Computed values

crystal & symmetry & functional & Ga-site bond length averaged over the 6 nearest neighbours [Å] \\
\hline
Ga3Te4 & C2/m & r2SCAN & 2.967 \\
GaYN2 & C2/m & r2SCAN & 2.269 \\